Calculations on a (111)-oriented surface of HgPt3 (Pm-3m, no. 221) (6.9 Å thick film) with r2SCAN+rVV10 (remark: doubtful) yield an electronic density of states near the Fermi level (within about 0.2 eV) of 1.035 states/eV per atom. Calculations on a (010)-oriented surface of Al3AsSb2 (Imm2, no. 44) (12.7 Å thick film) with PBE0@PBE yield an electron affinity of 3.77 eV. Calculations on a (110)-oriented surface of ordered Mg0.5Cd0.5Se (Pmn21, no. 31) (7.6 Å thick film) with PBEsol+D3(BJ) (remark: doubtful: it includes the strain energy of another functional's geometry) yield a surface energy per unit area of 1.01 J m-2. With MACE-MPA-0+D3(BJ) (machine-learned potential), we obtain for TiZnAs2S8 (C2, no. 5) an E_form of -0.45 eV per atom. With HSE06, we obtain for a (100)-oriented surface of rutile TiO2 (4.6 Å thick film) a theoretical Eg^dir of 4.839 eV. Experiment gives bulk TiO2 (rutile, P42/mnm) a smallest direct gap of 3.2 eV. With HSE06, we obtain for a 2D form of GeSb2Se2Te2 (R3m, no. 160) (2L) (remark: doubtful) an ionization potential (IP) of 5.90 eV. With PBE, we obtain for a (010)-oriented surface of orthorhombic NiTiSi (Pnma, no. 62) (7.3 Å thick film) a work function Φ of 4.44 eV. Calculations on ordered Hf0.2Zr0.8O2 (I4/m, no. 87) with LDA yield a theoretical Eg^dir of 3.609 eV. With PBE, we obtain for SiGe7 (R3) a crystal density of 5.189 g cm⁻³, an average nearest-neighbor distance of 2.458 angstrom, a unit-cell parameter a of 9.885 angstrom, a unit-cell parameter c of 6.087 angstrom, an average distance between Si and its 4 nearest neighbours of 2.458 angstrom and an average distance between Ge and its 4 nearest neighbours of 2.511 angstrom. Calculations on a neutral oxygen interstitial defect (O_i) in Al2In3P3As2 (Cm, no. 8) (cell size N_atoms = 30) with PBE yield a maximum host-atom displacement Δr_max of 0.514 angstrom. With PBEsol, we obtain for a (010)-oriented surface of ordered Sn0.5Ge0.5Te (Cm, no. 8) (6.5 Å thick film) a surface energy per unit area of 0.43 J m-2. Calculations on the (11-20) surface of RuCuAl4 (R-3m) (8.2 Å film) with PBEsol yield a surface energy per unit area of 1.52 J m-2.